Computed values

YCoGa in Pnma; r2SCAN meta-GGA; energy of the lowest non-ferromagnetic order relative to the ferromagnetic state -90.3 meV per magnetic atom
CuAs<sub>2</sub>O<sub>6</sub> in C2/m, No. 12; r²SCAN+U+rVV10; energy of the lowest non-ferromagnetic order relative to the ferromagnetic state -8.4 meV per magnetic atom